DFT results

We ran r2SCAN with HSE06 band edges on an interstitial H atom (Hᵢ) in orthorhombic Mg₂(BO₃)F in #62 (in the growth that favours it most) and found that its formation energy with Fermi level at valence band top (charge +1) is -2.18 eV and its formation energy with Fermi level at valence band top (charge -1) is 6.12 eV.